Simulation summary

At the RPBE//rev-vdW-DF2 level, OH adsorbed on Mo(111) (simulation cell of 1.2 nm² in the surface plane) (remark: at best metastable in rev-vdW-DF2) shows a mean reaction energy per adsorbate for forming the adlayer from H₂O(g) and H₂(g), at 13.3 nm⁻² of -0.62 eV.
At the optB88-vdW//rev-vdW-DF2 level, an overlayer of O atoms on ε-TaN(10-11) (N termination) (simulation cell of 1.12 nm² in the surface plane) (remark: not checked against measurements) shows a mean energy of formation per adsorbate from O₂(g) at 0.9 per nm² of -4.79 eV, a mean energy of formation per adsorbate from O₂(g) at 3.6 per nm² of -4.73 eV and a mean energy of formation per adsorbate from O₂(g) at 5.4 per nm² of -4.36 eV.
At the rev-vdW-DF2 level, an adsorbed layer of phosphorus atoms on the Si termination of hexagonal-phase MoSi₂(10-11) (simulation cell of 1.07 nm² in the surface plane) (remark: not checked against measurements) shows a mean reaction energy per adsorbate for forming the adlayer from PH₃(g) and H₂(g), at 0.9 nm⁻² of -1.30 eV, a mean reaction energy per adsorbate for forming the adlayer from PH₃(g) and H₂(g), at 3.7 nm⁻² of -1.12 eV and a mean reaction energy per adsorbate for forming the adlayer from PH₃(g) and H₂(g), at 5.6 nm⁻² of -0.98 eV.
At the optB88-vdW//rev-vdW-DF2 level, the NH adlayer on the Sc/Si-terminated ScSi(010) surface (c < a < b) (simulation cell of 1.16 nm² in the surface plane) (remark: not checked against measurements; lies above a mixture of thinner and denser layers in rev-vdW-DF2) shows a mean reaction energy per adsorbate for forming the adlayer from NH₃(g) and H₂(g), at 6.9 nm⁻² of -0.71 eV and a mean reaction energy per adsorbate for forming the adlayer from NH₃(g) and H₂(g), at 12.0 nm⁻² of -0.59 eV.
At the rev-vdW-DF2 level, an adlayer of MeCp on Rh(111) (1.57 nm² cell) (remark: not checked against measurements; a forced packing, past saturation) shows a mean reaction energy per adsorbate for forming the adlayer from CH₄(g) and H₂(g), at 4.5 nm⁻² of 5.72 eV.
At the rev-vdW-DF2 level, SiF adlayer on the Ni-terminated δ-Ni₂Si(100) surface (lattice parameters b < a < c) (simulation cell of 1.05 nm² in the surface plane) (remark: not checked against measurements; the surface itself rearranges) shows a mean formation energy per adsorbate at 12.4 per nm², referenced to HF(g), SiH₄(g) and H₂(g) of -1.64 eV and a mean formation energy per adsorbate at 13.4 per nm², referenced to HF(g), SiH₄(g) and H₂(g) of -1.54 eV.
At the r2SCAN+rVV10//rev-vdW-DF2 level, an adlayer of atomic H on Co(0001) (0.85 nm² cell) (remark: not checked against measurements; its magnetic state may differ from rev-vdW-DF2's) shows a mean energy of formation per adsorbate from H₂(g) at 9.4 per nm² of -0.60 eV, a mean energy of formation per adsorbate from H₂(g) at 11.8 per nm² of -0.56 eV, a mean energy of formation per adsorbate from H₂(g) at 14.1 per nm² of -0.52 eV, a mean energy of formation per adsorbate from H₂(g) at 16.5 per nm² of -0.48 eV, a mean energy of formation per adsorbate from H₂(g) at 18.8 per nm² of -0.45 eV and a mean energy of formation per adsorbate from H₂(g) at 21.2 per nm² of -0.36 eV.
According to r2SCAN+rVV10//rev-vdW-DF2, an adlayer of CHC on the Al-terminated (100) surface of RuAl (simulation cell of 1.07 nm² in the surface plane) (remark: not checked against measurements; at best metastable in rev-vdW-DF2) has a mean reaction energy per adsorbate for forming the adlayer from CH₄(g) and H₂(g), at 11.2 nm⁻² of 4.22 eV.
According to optB88-vdW//rev-vdW-DF2, the (110) facet of NiAl, Al/Ni-terminated, with adsorbed CN (simulation cell of 0.94 nm² in the surface plane) (remark: not checked against measurements; may be far too high, as forms that rebuild the surface were set aside) has a mean formation energy per adsorbate at 12.8 per nm², referenced to CH₄(g), NH₃(g) and H₂(g) of 3.16 eV.
At the RPBE//rev-vdW-DF2 level, the NH₂(ads) layer on TiSi₂(131) (C54 phase, Si/Ti-term., a < b < c) (simulation cell of 1.11 nm² in the surface plane) (remark: not checked against measurements) shows a mean reaction energy per adsorbate for forming the adlayer from NH₃(g) and H₂(g), at 0.9 nm⁻² of -0.63 eV, a mean reaction energy per adsorbate for forming the adlayer from NH₃(g) and H₂(g), at 3.6 nm⁻² of -0.49 eV, a mean reaction energy per adsorbate for forming the adlayer from NH₃(g) and H₂(g), at 5.4 nm⁻² of -0.42 eV, a mean reaction energy per adsorbate for forming the adlayer from NH₃(g) and H₂(g), at 7.2 nm⁻² of -0.29 eV, a mean reaction energy per adsorbate for forming the adlayer from NH₃(g) and H₂(g), at 9.0 nm⁻² of -0.21 eV and a mean reaction energy per adsorbate for forming the adlayer from NH₃(g) and H₂(g), at 10.9 nm⁻² of -0.04 eV.
At the RPBE//rev-vdW-DF2 level, an adlayer of CN on the Si-terminated (111) surface of CoSi₂ (simulation cell of 1.12 nm² in the surface plane) (remark: not checked against measurements; the surface itself rearranges; at best metastable in rev-vdW-DF2) shows a mean formation energy per adsorbate at 11.7 per nm², referenced to CH₄(g), NH₃(g) and H₂(g) of 3.51 eV and a mean formation energy per adsorbate at 13.5 per nm², referenced to CH₄(g), NH₃(g) and H₂(g) of 3.87 eV.
At the RPBE//rev-vdW-DF2 level, C/Ni(111) adlayer system with atomic C (simulation cell of 0.85 nm² in the surface plane) (remark: not checked against measurements; the surface itself rearranges; may be far too high, as forms that rebuild the surface were set aside; the thin slab's top layer has slid) shows a mean reaction energy per adsorbate for forming the adlayer from CH₄(g) and H₂(g), at 13.0 nm⁻² of 2.24 eV.
According to rev-vdW-DF2, an adlayer of acac on Al/Rh-terminated RhAl(110) (1.77 nm² cell, acac: acetylacetonate) (remark: not checked against measurements) has a mean formation energy per adsorbate at 0.6 per nm², referenced to CH₄(g), H₂O(g) and H₂(g) of 4.12 eV, a mean formation energy per adsorbate at 1.1 per nm², referenced to CH₄(g), H₂O(g) and H₂(g) of 4.13 eV, a mean formation energy per adsorbate at 1.7 per nm², referenced to CH₄(g), H₂O(g) and H₂(g) of 4.16 eV, a mean formation energy per adsorbate at 2.3 per nm², referenced to CH₄(g), H₂O(g) and H₂(g) of 4.16 eV, a mean formation energy per adsorbate at 2.8 per nm², referenced to CH₄(g), H₂O(g) and H₂(g) of 4.19 eV and a mean formation energy per adsorbate at 3.4 per nm², referenced to CH₄(g), H₂O(g) and H₂(g) of 4.32 eV.
At the optB88-vdW//rev-vdW-DF2 level, W(110) bearing a layer of W adatoms (simulation cell of 1.14 nm² in the surface plane) (remark: not checked against measurements; at best metastable in rev-vdW-DF2; a forced packing, past saturation) shows a mean energy of formation per adsorbate from W(s) at 14.9 per nm² of 0.29 eV.
At the rev-vdW-DF2 level, the (111) facet of Al₃Sc, Al/Sc-terminated, with adsorbed CH (simulation cell of 1.16 nm² in the surface plane) (remark: not checked against measurements; the surface itself rearranges; may be far too high, as forms that rebuild the surface were set aside) shows a mean reaction energy per adsorbate for forming the adlayer from CH₄(g) and H₂(g), at 8.6 nm⁻² of 1.18 eV and a mean reaction energy per adsorbate for forming the adlayer from CH₄(g) and H₂(g), at 9.5 nm⁻² of 1.21 eV.
At the r2SCAN+rVV10//rev-vdW-DF2 level, F/Ir(111) adlayer system with atomic F (simulation cell of 1.03 nm² in the surface plane) shows a mean energy of formation per adsorbate from F₂(g) at 13.6 per nm² of -2.61 eV, a mean energy of formation per adsorbate from F₂(g) at 15.5 per nm² of -2.61 eV and a mean energy of formation per adsorbate from F₂(g) at 17.4 per nm² of -2.26 eV.
According to optB88-vdW//rev-vdW-DF2, HCOO adsorbed on Ru(10-15) (simulation cell of 1.35 nm² in the surface plane) (remark: lies above a mixture of thinner and denser layers in rev-vdW-DF2) has a mean formation energy per adsorbate at 8.1 per nm², referenced to H₂O(g), CH₄(g) and H₂(g) of 0.68 eV.
According to r2SCAN+rVV10//rev-vdW-DF2, a Cp adlayer on Si-terminated TaSi₂(10-12) (simulation cell of 1.53 nm² in the surface plane) (remark: not checked against measurements) has a mean reaction energy per adsorbate for forming the adlayer from CH₄(g) and H₂(g), at 4.6 nm⁻² of 6.42 eV, a mean reaction energy per adsorbate for forming the adlayer from CH₄(g) and H₂(g), at 5.2 nm⁻² of 6.60 eV and a mean reaction energy per adsorbate for forming the adlayer from CH₄(g) and H₂(g), at 5.9 nm⁻² of 6.80 eV.
According to rev-vdW-DF2, an adlayer of NiCp on Ni/Si-terminated NiSi(111) (simulation cell of 1.16 nm² in the surface plane) (remark: not checked against measurements) has an average formation energy per adsorbate with respect to solid Ni, CH₄ gas and H₂ gas, 0.9 adsorbates/nm² of 4.06 eV, an average formation energy per adsorbate with respect to solid Ni, CH₄ gas and H₂ gas, 1.7 adsorbates/nm² of 4.10 eV, an average formation energy per adsorbate with respect to solid Ni, CH₄ gas and H₂ gas, 2.6 adsorbates/nm² of 4.12 eV, an average formation energy per adsorbate with respect to solid Ni, CH₄ gas and H₂ gas, 3.5 adsorbates/nm² of 4.56 eV and an average formation energy per adsorbate with respect to solid Ni, CH₄ gas and H₂ gas, 4.3 adsorbates/nm² of 4.97 eV.
According to rev-vdW-DF2, an adlayer of NH on Si-terminated Mo5Si3(110) (1.01 nm² cell) (remark: not checked against measurements; the surface itself rearranges) has a mean reaction energy per adsorbate for forming the adlayer from NH₃(g) and H₂(g), at 11.9 nm⁻² of -0.32 eV, a mean reaction energy per adsorbate for forming the adlayer from NH₃(g) and H₂(g), at 13.9 nm⁻² of -0.21 eV and a mean reaction energy per adsorbate for forming the adlayer from NH₃(g) and H₂(g), at 16.9 nm⁻² of -0.07 eV.
According to RPBE//rev-vdW-DF2, O adlayer on the mixed Hf/N-terminated HfN(100) surface (simulation cell of 1.03 nm² in the surface plane) (remark: not checked against measurements; the program warned about an electronic state) has a mean energy of formation per adsorbate from O₂(g) at 1.0 per nm² of -3.21 eV.
At the RPBE//rev-vdW-DF2 level, an adlayer of NH on Mo/N-terminated β-Mo2N(001) (1.08 nm² cell) (remark: not checked against measurements; the surface itself rearranges) shows a mean reaction energy per adsorbate for forming the adlayer from NH₃(g) and H₂(g), at 9.3 nm⁻² of 0.44 eV and a mean reaction energy per adsorbate for forming the adlayer from NH₃(g) and H₂(g), at 11.1 nm⁻² of 0.58 eV.
According to optB88-vdW//rev-vdW-DF2, H adlayer on the Al-terminated Al₃Ta(110) surface (simulation cell of 1.4 nm² in the surface plane) (remark: not checked against measurements) has a mean energy of formation per adsorbate from H₂(g) at 0.7 per nm² of 0.05 eV, a mean energy of formation per adsorbate from H₂(g) at 6.5 per nm² of -0.12 eV, a mean energy of formation per adsorbate from H₂(g) at 8.6 per nm² of -0.14 eV, a mean energy of formation per adsorbate from H₂(g) at 10.8 per nm² of -0.14 eV and a mean energy of formation per adsorbate from H₂(g) at 12.9 per nm² of -0.14 eV.
According to RPBE//rev-vdW-DF2, a Cp adlayer on Al-terminated Al₃Ti(110) (simulation cell of 1.4 nm² in the surface plane) (remark: not checked against measurements) has a mean reaction energy per adsorbate for forming the adlayer from CH₄(g) and H₂(g), at 0.7 nm⁻² of 6.44 eV, a mean reaction energy per adsorbate for forming the adlayer from CH₄(g) and H₂(g), at 1.4 nm⁻² of 6.47 eV, a mean reaction energy per adsorbate for forming the adlayer from CH₄(g) and H₂(g), at 2.1 nm⁻² of 6.54 eV, a mean reaction energy per adsorbate for forming the adlayer from CH₄(g) and H₂(g), at 2.9 nm⁻² of 6.74 eV, a mean reaction energy per adsorbate for forming the adlayer from CH₄(g) and H₂(g), at 3.6 nm⁻² of 6.89 eV and a mean reaction energy per adsorbate for forming the adlayer from CH₄(g) and H₂(g), at 4.3 nm⁻² of 7.06 eV.
At the rev-vdW-DF2 level, an adlayer of atomic H on Co/Si-terminated CoSi(100) (1.17 nm² cell) (remark: not checked against measurements) shows a mean energy of formation per adsorbate from H₂(g) at 20.5 per nm² of -0.13 eV.
At the r2SCAN+rVV10//rev-vdW-DF2 level, an adlayer of atomic F on Si-terminated IrSi(011) (axes b < a < c) (1.57 nm² cell) (remark: not checked against measurements) shows a mean energy of formation per adsorbate from F₂(g) at 0.6 per nm² of -4.63 eV, a mean energy of formation per adsorbate from F₂(g) at 2.5 per nm² of -4.61 eV and a mean energy of formation per adsorbate from F₂(g) at 5.1 per nm² of -4.53 eV.
According to RPBE//rev-vdW-DF2, H-adsorbed RhSi(011) (MnP-type, Si-terminated, axes b < a < c) (simulation cell of 1.58 nm² in the surface plane) (remark: not checked against measurements; lies above a mixture of thinner and denser layers in rev-vdW-DF2) has a mean energy of formation per adsorbate from H₂(g) at 2.5 per nm² of -0.20 eV and a mean energy of formation per adsorbate from H₂(g) at 5.1 per nm² of -0.20 eV.
According to r2SCAN+rVV10//rev-vdW-DF2, Si-terminated PtSi(011) bearing a NH₂ adlayer (axes b < a < c) (simulation cell of 1.58 nm² in the surface plane) (remark: not checked against measurements; the surface itself rearranges) has a mean reaction energy per adsorbate for forming the adlayer from NH₃(g) and H₂(g), at 10.1 nm⁻² of -0.76 eV.
According to optB88-vdW//rev-vdW-DF2, an adlayer of (CH3)3CN on Si-terminated NbSi2(10-12) (2.05 nm² cell) (remark: not checked against measurements) has a mean formation energy per adsorbate at 0.5 per nm², referenced to CH₄(g), NH₃(g) and H₂(g) of 1.41 eV, a mean formation energy per adsorbate at 1.0 per nm², referenced to CH₄(g), NH₃(g) and H₂(g) of 1.43 eV, a mean formation energy per adsorbate at 1.5 per nm², referenced to CH₄(g), NH₃(g) and H₂(g) of 1.43 eV, a mean formation energy per adsorbate at 2.0 per nm², referenced to CH₄(g), NH₃(g) and H₂(g) of 1.46 eV, a mean formation energy per adsorbate at 2.4 per nm², referenced to CH₄(g), NH₃(g) and H₂(g) of 1.51 eV and a mean formation energy per adsorbate at 2.9 per nm², referenced to CH₄(g), NH₃(g) and H₂(g) of 1.60 eV.